Calculated properties

| Crystal | System | Method | Remark | Total EI cross section (70 eV) [Å²] | Total EI cross section (100 eV) [Å²] | Total EI cross section (200 eV) [Å²] | Total EI cross section (500 eV) [Å²] | Total EI cross section (1000 eV) [Å²] |
|---|---|---|---|---|---|---|---|---|
| gaseous Sb(tBu)Cl2 | name: (tert-butyl)dichloroantimony | binary-encounter-Bethe (BEB) theory on Hartree-Fock orbitals with an ωB97M-V threshold | not checked against measurements | 20.5 | 19.7 | 15.3 | 8.77 | 5.27 |
| gaseous SnCl3(OPh) | name: trichloro(phenoxo)tin | binary-encounter-Bethe (BEB) theory on G0W0 levels//ωB97X-D3(BJ) | not checked against measurements | 28.2 | 27.3 | 21.4 | 12.4 | 7.49 |
| gaseous Si(OH)2(OMe) | name: dihydroxo(methoxo)silicon | binary-encounter-Bethe (BEB) theory on G0W0 levels//ωB97X-D3(BJ) | not checked against measurements | 11.5 | 11.5 | 9.52 | 5.78 | 3.55 |
| gaseous SiCl3(OPh) | name: trichloro(phenoxy)silane | binary-encounter-Bethe (BEB) theory on G0W0 levels//ωB97X-D3(BJ) | not checked against measurements | 27.2 | 26.4 | 20.8 | 12.1 | 7.32 |
| gaseous MoCl5(thf) | name: pentachloro(tetrahydrofuran)molybdenum | binary-encounter-Bethe (BEB) theory on Hartree-Fock orbitals with an ωB97M-V threshold | not checked against measurements; its ionization threshold is unsure | 29.5 | 28.9 | 23.0 | 13.5 | 8.19 |
| gaseous WCl5(SMe2) | name: pentachloro(dimethyl sulfide)tungsten | binary-encounter-Bethe (BEB) theory on G0W0 levels//ωB97X-D3(BJ) | not checked against measurements | 33.0 | 31.5 | 24.2 | 13.8 | 8.28 |
| gaseous P(OMe) | name: methoxophosphorus | binary-encounter-Bethe (BEB) theory on G0W0 levels//ωB97X-D3(BJ) | not checked against measurements | 8.32 | 8.05 | 6.35 | 3.71 | 2.25 |
| gaseous Sn(OtBu)3 | name: tris(tert-butoxo)tin | binary-encounter-Bethe (BEB) theory on G0W0 levels//ωB97X-D3(BJ) | not checked against measurements | 44.8 | 43.7 | 34.7 | 20.4 | 12.3 |